DFT results

optPBE-vdW predicts that SnVTa [No. 74] has a calculated band-gap energy of 0.0 eV.